VNi₆Ge (P4/mmm, no. 123) by r²SCAN -> ρλ along the worst axis 19.7 ×10⁻¹⁶ Ω m², current spin polarization 17 %
Fr₃LiPb₄ (Cmcm, no. 63) by r²SCAN -> n(Pb 6s) per atom summed over filled states 1.7, Pb 6s-band center vs. VBM (occupied states) -7.83 eV, n(Pb 6p) per atom summed over filled states 2.9, Pb 6p-band center vs. VBM (occupied states) -1.35 eV
AgCuRe₂O₈ (C2/m, no. 12) by r²SCAN+rVV10 -> electric field gradient Vzz at Re -1.78 ×10²¹ V/m², EFG asymmetry parameter η at the Re site 0.03, magnitude of the Re quadrupole coupling constant 83.4 MHz, Re NQR frequency ν_NQR (highest line) 25.0 MHz
La3Ni2Si4 (C2/m) by r²SCAN -> V/N 20.3 Å^3/atom
TiTaV₄ (F4̄3m, no. 216) by r²SCAN -> interband imaginary permittivity ε″ at 0.5 eV 90, interband imaginary permittivity ε″ at 0.75 eV 42, interband imaginary permittivity ε″ at 1 eV 38, interband imaginary permittivity ε″ at 1.25 eV 33, interband imaginary permittivity ε″ at 1.5 eV 32, interband imaginary permittivity ε″ at 2 eV 43
LaRh₅Ge₂ (Immm, no. 71) by r²SCAN -> n(La 5d) per atom summed over filled states 2.0, centroid of the occupied La 5d PDOS (EF = 0) -2.58 eV, n(La 4f) per atom summed over filled states 0.2, centroid of the occupied La 4f PDOS (EF = 0) -1.62 eV, n(Rh 4d) per atom summed over filled states 8.3, centroid of the occupied Rh 4d PDOS (EF = 0) -2.39 eV
Mg₆Rh₅Ag (Cmmm, no. 65) by r²SCAN -> formation enthalpy -0.46 eV atom⁻¹
H2ICl2 (C2/c) by r²SCAN+rVV10 -> width of the hyperbolic region 1.59 eV, interband ε2 averaged over 800–2500 nm 0.02
CsTiSn₂Cl₈ (P1̄, no. 2) by r²SCAN+U+rVV10 -> dNN(Ti–Cl) 2.33 angstrom, dNN(Sn–Cl) 2.50 angstrom, dNN(Cs–Cl) 3.45 angstrom
KMnF3 (Imma) by r²SCAN+U -> magnitude of the Mn quadrupole coupling constant 2.38 MHz, Mn NQR frequency ν_NQR (highest line) 0.693 MHz
RbAg₂TeCl₈ (P1̄, no. 2) by r²SCAN+rVV10 -> effective mass of electrons 3.60 m0
Hf₆AlSn₂ (P6̄2m, no. 189) by r²SCAN -> ρλ along the worst axis 50.0 ×10⁻¹⁶ Ω m²
KNaAgCl₃ (P2₁/m, no. 11) by r²SCAN+rVV10 shifted to the HSE06 gap -> optical absorption edge at 1 μm⁻¹ (direct transitions only) 4.01 eV, theoretical absorption threshold measured from the band-gap energy 0.09 eV, optical absorption edge at 10 μm⁻¹ (direct transitions only) 6.39 eV, optical absorption coefficient for vertical transitions at a wavelength of 589 nm 0.00 per μm, ideal PCE at 0.5 μm absorber thickness (direct transitions only) 0.0 %
MgFeCoP₂ (I4̄m2, no. 119) by r²SCAN -> width of the hyperbolic region 0.00 eV, interband ε2 averaged over 800–2500 nm 24
Co₅Ge₂ (P6₃cm, no. 185) by r²SCAN -> mean Bader charge on cobalt atoms 0.02 e, mean Bader charge on germanium atoms -0.06 e
HfFe₄Sn (F4̄3m, no. 216) by r²SCAN -> shear modulus 58.0 GPa, Young's modulus 141 GPa, ν 0.22, density ρ 9.80 g cm⁻³, bulk modulus 82.6 GPa, A^U 0.94